Calculated properties

1. La3NiCu3 (space group C2/m), (001) surface, 14.5 Å film: HSE theoretical bandgap 0.00 eV
2. RuVBaO6 (11-20) (space group P312, no. 149), 10.2-Å-thick slab: HSE12 (remark: not the ground state) theoretical bandgap 2.64 eV
3. Y8C4Bi (space group C2/m, no. 12): r2SCAN+D3(BJ)-ATM+SOC theoretical bandgap 0.00 eV
4. Au4Ag4Li3 (space group Cm, no. 8): r²SCAN theoretical bandgap 0.00 eV
5. Ag3CaSr (0 1 0) (space group Cmcm, no. 63), 13.9-Å-thick slab: GGA-PBEsol theoretical bandgap 0.00 eV
6. PbClI (space group P3m1), sheet, 3 layers: HSE12 theoretical bandgap 3.71 eV
7. Al8CuRu3 (0 1 0) (space group Immm, no. 71), 12.5-Å-thick slab: AM05 theoretical bandgap 0.00 eV
8. scandium(III) telluride (Sc2Te3) (space group C2/m, no. 12), (0 1 0) facet, 12.2-Å-thick slab: HSE theoretical bandgap 1.30 eV